non-crystalline Sc2O3, one Ar atom, at one cell's bottleneck, in a ring of 4 Sc and 4 O atoms, centred 1.71 Å from the nearest atom of the undisturbed glass, closest contact Ar to O 2.35 Å
functional: rev-vdW-DF2 on r2SCAN+rVV10 geometries
remark: not checked against measurements; a learned potential made the glass; bonds of the glass change; a lower path may be missing
permeation energy barrier ΔE_perm (top of the easiest pathway through the glass, with the free gas as zero): 4.87 eV
diffusion barrier (highest point on the lowest-barrier path through the glass, relative to the lowest-energy site): 2.48 eV

reaction SiH2I2* → SiH2I* + I* on Si-terminated PtSi(011) (axes b < a < c) precovered with 6.3 I per nm², 1.58 nm² cell
functional: harmonic transition-state theory on rev-vdW-DF2
remark: this method missed its lab check on clean surfaces' barriers; the surface itself rearranges; the barrier may be too high, as the path starts above the reactants' lowest state; the layer rearranges into a higher form than its reference, and a lower one may exist
log₁₀ of the forward rate constant kf (s⁻¹) at 200 °C: -4.7
log₁₀ of the forward rate constant kf (s⁻¹) at 300 °C: -1.8
log₁₀ of the forward rate constant kf (s⁻¹) at 400 °C: 0.3
log10 of the backward rate constant in site⁻¹ s⁻¹ at 300 °C and unit coverages: 6.9